Simulation summary

compound; symmetry; functional; crystal density [g/cm3]; mean nearest-neighbor separation [angstrom]; unit cell dimension a [angstrom]; lattice parameter c [angstrom]; average nearest-neighbor distance around Cd (CN = 4) [angstrom]
AlIn3Cd2O8; R-3m; PBEsol; 6.592; 2.063; 6.425; 15.31; 2.192